Computed values

[harmonic transition-state theory on RPBE//rev-vdW-DF2] RhCl(CO)2* dissociation to Rh(CO)2* + Cl* on Cl/Rh(111) with an initial coverage of 6.0 Cl atoms/nm², 1.01 nm² cell (remark: any barrier to entering the layer is left out; no saddle, and the path may rise further; may be too fast, as any rise to the separated fragments isn't counted): log10 of the reactive sticking coefficient at 300 °C, neglecting site blocking by the layer = -19.7
[harmonic transition-state theory on RPBE//rev-vdW-DF2] the reaction chd* → cyclo[CH2CHCHCHCHCH]* + H* on Ru(0001) precovered with 1.9 (EtCp) per nm², 1.59 nm² cell, chd: 1,3-cyclohexadiene (remark: any barrier to entering the layer is left out; may be too fast, as any rise to the separated fragments isn't counted): log10 of the reactive sticking coefficient at 300 °C, neglecting site blocking by the layer = -8.4
[harmonic transition-state theory on RPBE//rev-vdW-DF2] reaction HN(CH3)2* → N(CH3)2* + H* on Si-terminated tetragonal MoSi2(112) precovered with 2.4 N(CH3)2 per nm², 1.24 nm² cell (remark: any barrier to entering the layer is left out): log10 of the reactive sticking coefficient at 300 °C, neglecting site blocking by the layer = -11.0
[harmonic transition-state theory on optB88-vdW//rev-vdW-DF2] reaction Mo(CH2CHCH2)Cp(CO)2* → MoCp(CO)2* + CH2CHCH2* on Mo(110) precovered with 1.7 (Cp) per nm², 1.75 nm² cell (remark: the same calculation in rev-vdW-DF2 missed its lab check on clean surfaces' barriers; no saddle, as the path falls straight to the products; may be too fast, as any rise to the separated fragments isn't counted): log10 of the reactive sticking coefficient at 300 °C, neglecting site blocking by the layer = 0.0
[harmonic transition-state theory on r2SCAN+rVV10//rev-vdW-DF2] the reaction N2H4* → NH2NH* + H* on Ir(111) precovered with 3.9 NH per nm², 1.03 nm² cell (remark: the same calculation in rev-vdW-DF2 missed its lab check on clean surfaces' barriers; the layer has a lower arrangement that the search missed; the search may have missed a lower arrangement of the layer; any barrier to entering the layer is left out): log10 of the reactive sticking coefficient at 300 °C, neglecting site blocking by the layer = 0.0
[harmonic transition-state theory on RPBE//rev-vdW-DF2] reaction Al(acac)I2* → Al(acac)I* + I* on Al-terminated θ-CuAl2(001), acac: acetylacetonate: common logarithm of the reaction probability per molecule striking the surface from the gas at 300 °C = -4.0